First-principles data

Crystal, Space group, System, Theory, Remark, Result
TiB2, P6/mmm, "Zn migration by the vacancy mechanism, on Ti's site, paired with a vacancy of Ti", DFT-r2SCAN, -, net Bader charge of the Zn atom in the transition state 0.65 e; μ(Zn) at the transition state 0 Bohr magnetons; transition-state relaxation volume 5.5 Å^3; minimum Zn-B distance at the transition state 2.19 angstrom; minimum Zn-Ti distance at the transition state 2.56 angstrom
the reaction CH3CH2I* → C2H5* + I* on Ir(111) precovered with 7.8 CO per nm², -, 1.03 nm² cell, r²SCAN+rVV10//rev-vdW-DF2, "the same calculation in rev-vdW-DF2 missed its lab check on clean surfaces' barriers; the barrier may be too high, as the path starts above the reactants' lowest state; the layer rearranges into a higher form than its reference, and a lower one may exist; further bonds break past the saddle", ΔETS relative to the clean surface (gas-phase reference for both) 0.89 eV
amorphous In-Ga-Zn-O (In:Ga:Zn = 4:2:3), -, "O atom (bonded to 1 In, 1 Ga and 1 Zn; 3.29 Å from the defect) at an O vacancy (charge 0; the missing O was bonded to 2 In and 1 Zn; nearest metals In at 1.8 Å, Zn at 2.0 Å, In at 2.1 Å, In at 3.5 Å and Ga at 3.5 Å)", DFT-r2SCAN, not checked against measurements; a learned potential made the glass; with the core hole its sign may differ, "O 1s BE shift (initial state only) vs. mean O BE of the defect-free film -0.19 eV; initial-state contribution to the O 1s binding energy shift, referenced to the same atom with no defect present 0.06 eV"
"AlH(CH3O)* splitting into AlH* and CH3O* on the (110) facet of D0₂₃-ZrAl3, Al-terminated", -, -, harmonic transition-state theory on RPBE//rev-vdW-DF2, -, "log₁₀ of the forward rate constant kf (s⁻¹) at 200 °C 5.4; log₁₀ of the forward rate constant kf (s⁻¹) at 300 °C 6.6; log₁₀ of the forward rate constant kf (s⁻¹) at 400 °C 7.5; log10(k_rev/s⁻¹) at 300 °C, per site at unit coverages 7.8"
F/a-Al2O3 at 7.2 F atoms nm⁻², -, "C atom (bonded to H and 2 C; one of 5 alike) of intact adsorbed aniline, surface concentration Γ = 0.90 nm⁻²", PBEsol ΔSCF on r²SCAN+rVV10 geometries, "not checked against measurements; one small patch, and a learned potential made the glass; the surface is metastable, as it has a lower form; a bond of the surface opens", "core-level C 1s binding-energy shift relative to C bonded to H and 2 C in gaseous aniline, a mean over 5 such atoms 0.92 eV"
4H-SiC, -, "complex of aluminum on the silicon site and vanadium on the silicon site, 4H polytype, charge 0, on the Si site with 4 C at 1.89 to 1.90 Å and the Si site with 4 C at 1.88 to 1.89 Å, atom: C with 1 V at 1.88 Å, 2 Si at 1.88 Å and 1 Al at 2.03 Å, 1.9 Å from the defect", r²SCAN ΔSCF, such values missed their lab check, C 1s core-level shift relative to the same site in the perfect crystal -0.34 eV; C 1s BE shift referenced to the mean over C sites in the pristine host -0.32 eV; initial-state C 1s binding-energy shift with respect to the corresponding site in the pristine crystal -0.02 eV; ΔEB(C 1s) due to final-state effects (vs. the same site in the pristine host) -0.32 eV
ordered Hf0.5Zr0.5O2, #7, "F_O-Y_Hf associate, polar orthorhombic phase, Hf and Zr in alternate (001) planes, charge +1, spin 1/2, on the O site with 2 Hf and 1 Zr at a mean 2.11 Å, about C1 symmetry, nucleus: Zr with 7 O at 2.09 to 2.26 Å, 2.12 Å from the atom with the most spin", PBEsol on HSE06 geometries, "a lower, rearranged state exists; the isotropic part is numerically unsure by about 3 MHz; the isotropic part lacks core polarization", isotropic ⁹¹Zr HFCC 7.97 MHz
Nb2N, #162, "Ta_Nb, chemical potentials bounded by the elemental phases or spontaneous vacancy formation, competing compounds not considered", optB86b-vdW on r²SCAN geometries, not checked against measurements, "solution energy of Ta under Nb-rich conditions, relative to bulk Ta 0.01 eV; solution energy of Ta under N-rich conditions, relative to bulk Ta -1.57 eV"
CH2C(CH)N(a) → CHC(CH)N(a) + H(a) on CoSi2(110)-Co/Si, -, -, r²SCAN+rVV10//rev-vdW-DF2, not checked against measurements, "reaction energy E_rxn, non-interacting separate adsorbates 0.28 eV"
the reaction CHCOH* → CCOH* + H* on Al/Cu-terminated η2-CuAl(001) (axes b < c < a), -, -, rev-vdW-DF2, -, "stretched C-H bond length in the TS geometry (bond breaking) 1.99 angstrom; ν_imag of the transition state (magnitude, slab frozen) 667 cm⁻¹; net Bader charge of the adsorbate at the transition state -1.94 e; ZPE correction to the forward barrier -0.17 eV"
the gas-phase ion-pair formation e⁻ + CoEt(CO)4 → CoEt(CO)3⁻ (rearranged) + CO⁺ + e⁻, -, -, r²SCAN-D4//ωB97X-D3(BJ), not checked against measurements; the double hybrid and the other functionals disagree, thermochemical onset at 0 K 13.49 eV
amorphous In-Ga oxide (In:Ga = 1:1), -, "O atom (bonded to 3 In and 1 Ga; 2.87 Å from the defect) at an O vacancy holding one H (charge +1; as H on metal; the missing O was bonded to 1 In and 2 Ga; nearest metals Ga at 1.6 Å, In at 2.2 Å, Ga at 2.8 Å, In at 3.4 Å and Ga at 3.6 Å)", HSE06 on r²SCAN geometries, such values missed their lab check; a learned potential made the glass; includes a lasting rearrangement of the glass, oxygen-17 quadrupolar coupling C_Q -3.07 MHz
adsorbate-free TiC(100), -, "ordered monolayer of the amine C12H27N (R-NH2 → RNH2*, R = dodecyl), areal density 5.36 nm⁻², 1-molecule supercell", BEEF-vdW on rev-vdW-DF2 geometries, this kind of calculation missed its lab check; such changes were mostly too negative, work function shift ΔΦ on coating -2.54 eV
an extra V atom in amorphous Si3N4, -, "charge +1, Fermi level at mid-gap, mean over cells' lowest sites", DFT-r2SCAN, not checked against measurements; a learned potential made the glass; the guest binds to a flaw of the glass in some cells, formation energy in the V-rich limit (bulk V reference) 0.74 eV; E_sol (ref. free V atom) -3.91 eV
rutile GeO2, P42/mnm, "N on O's site next to N on O's site, charge +1, spin 1/2, about C1 symmetry, nucleus: N with 1 N at 1.44 Å and 3 Ge at 1.92 to 2.08 Å, part of the defect, 1.44 Å from the atom with the most spin", DD-PBE0 on HSE06 geometries, this charge is never the stable one, ¹⁴N isotropic hyperfine coupling constant -1.35 MHz; dipolar hyperfine coupling T of ¹⁴N (A∥ = A_iso + 2T) 6.59 MHz; CQ(¹⁴N) 4.50 MHz; net unpaired spin inside the atomic Voronoi polyhedron 0.105 electrons
"a 5-atom Co cluster on bare Si(100), with buckled dimers (p(2×2))", -, "lowest form found, unreacted with the surface", rev-vdW-DF2, the same calculation in r2SCAN+rVV10 missed its lab check; an atom lies within the surface; may include a change of the surface itself; the intact adatom is only metastable; rests on an intact structure that is metastable against reacting with the surface, energy required to detach a single atom from the cluster onto the bare surface as an isolated adatom 0.07 eV
ZnInGaO4, #160, "Co_In, ordered cell, 1 × 10²⁰ defects per cm³, each with charge +1 and 1 unpaired spin, no phonon scattering by free carriers", HSE06 (partly with r²SCAN force constants) + T-matrix and Boltzmann transport, "the same calculation in r2SCAN missed its lab check on dopants that give free carriers; the defect's scattering is probably a little low; leaves out scattering by the defect's spin or reorientation; the change in the bonds probably reaches beyond the atoms calculated; the real, disordered material conducts heat much less well", in-plane (⊥ c) lattice thermal conductivity at room temperature 24.6 W/(m K); c-axis lattice thermal conductivity κL at room temperature 16.4 W/(m K)
short-circuited TaC(111)/Pca2_1-HfO2(001)/TaC(111) heterostructure with each electrode terminated by its Ta plane, -, "d = 8 cation planes, B1-phase TaC strained to be commensurate with the film, one domain, abrupt junctions, P referred to the cubic fluorite parent phase", LDA on r²SCAN+rVV10 geometries, the same calculation in r2SCAN+rVV10 missed its lab check; includes any change in the interface's bonding, n-type SBH difference between polarization states (away from minus toward the electrode) -0.78 eV
Si dangling bond (backed by two O and one Si) with B in place of the Si near the interface of SiO2 on Si(111), -, at a depth of 1.4 Å in amorphous SiO2 from interface 1, HISS, one site in one model; one charge is only metastable; includes a wider rearrangement of the stack; its depth differs with its charge; the same calculation in HSE06 missed its lab check, (+2/0) charge transition level above the Si VBM -0.70 eV
monoclinic Ga2O3, -, "F_O-v_Ga associate, Ga site: 4-fold O coordination, mean distance 1.84 Å, O site: 3-fold Ga coordination, mean distance 1.91 Å, net moment 3 μB (q = +1) and 2 μB (q = 0), metastable geometry for q = 0", DFT-HSE06, the spin is unsure, "generalized coordinate change ΔQ, charge states +1/0 2.45 amu^½ Å; largest atomic displacement between the +1 and 0 charge states 0.14 angstrom"
a single Mn adatom on monolayer MoSe2, -, unreacted with the surface, rev-vdW-DF2, the same calculation in r2SCAN+rVV10 missed its lab check, binding energy relative to the free atom (positive = bound) 0.73 eV
gaseous GaCl2(NiPr2), -, name: dichloro(diisopropylamido)gallium, r²SCAN-D4//ωB97X-D3(BJ), not checked against measurements; the ion is at best metastable, adiabatic ionization energy 7.61 eV
m-HfO2, -, "Mg_Hf-W_Hf associate, charge +1, spin 1/2, about C1 symmetry, nucleus: O with 1 Mg at 2.16 Å and 2 Hf at 2.17 to 2.24 Å, with the most spin", r²SCAN on HSE06 geometries, this charge is never the stable one, CQ(¹⁷O) -13.7 MHz; net unpaired spin inside the atomic Voronoi polyhedron 0.795 electrons
AlN, -, "vanadium on the aluminum site, charge +1, spin 1/2, about Cs symmetry, nucleus: Al with 4 N at 1.88 to 1.93 Å, 3.13 Å from the atom with the most spin, mean of 2 alike", PBEsol on HSE06 geometries, not a gapped ground state in this method; sensitive to the k-mesh, ²⁷Al quadrupolar coupling constant 3.54 MHz; net unpaired spin inside the atomic Voronoi polyhedron 0.005 electrons